First-principles data

Formula; System; Functional; Smallest bond length d(Ti–N) [Å]; Largest bond length d(Ti–N) [Å]; Closest Ti–C contact distance to the adsorbate [Å]; Ti-C bond length to adsorbate (max) [Å]
clean TiN(100); "surface Ti atom (bonded to 5 N, and to 2 C of the adsorbate; 0.1 Å below the adsorbate-free surface's top heavy atom; one of 2 alike) beside intact adsorbed pyridine, areal coverage of 0.86 per square nanometer"; r²SCAN+rVV10; 2.06; 2.14; 2.68; 2.74